Computed values

Q: What does PBE+D3 give for TeSe3 (Im-3m) (remark: doubtful)?
A: The mixing energy relative to Te and Se in the Pm-3m structure is -7.432 meV atom⁻¹.

Q: What does DFT-PBE give for TeSe7 (Pm-3m) (remark: doubtful: it includes the strain energy of another functional's geometry)?
A: The mixing energy relative to Te and Se in the Pm-3m structure is 6.232 meV atom⁻¹.